When a W interstitial defect in baddeleyite-type hafnium(IV) oxide (atoms exchanged with reservoirs of the pure elements) is calculated with DFT-HSE06 (remark: a lower state may be missing; an unsure finite-size correction; a hybrid suits this metal reservoir poorly; not checked against measurements), the ΔEf(q = +6) with the Fermi energy at the VBM is -8.68 eV. When O-site S in hexagonal lanthanum sesquioxide [P-3m1, #164] (occupying 1a, 6 La + 6 O coordination at an average 2.94 Å, most favourable growth limit (S at -5.01 eV, O at -6.12 eV relative to the elements)) is calculated with r2SCAN with HSE06 band edges (remark: the defect may not keep this charge in a larger cell; not checked against measurements), the ΔEf(q = -1) with the Fermi energy at the VBM is 6.43 eV and the ΔEf(q = -2) with the Fermi energy at the VBM is 11.81 eV.